Calculated properties

compound & symmetry & system & theory & remark & result \\
\hline
Al1 As1 Ga2 Te3 & Cm & - & DFT (PBEsol) & without LO-TO splitting & top optical phonon 360 cm⁻¹ \\
Al2 Pt5 Y1 & I4/mmm & (1 0 0) slab, thickness t = 10.2 Å & optB88-vdW & doubtful: it includes the strain energy of another functional's geometry & surface energy 1.85 J/m² \\